ordered Ga1.5Al0.5Se3 [Cm] | SevenNet-0 (machine-learned potential) (remark: doubtful: it relaxed to a cell whose proportions differ from the given one's by over 8%) | volume 26 Å³/atom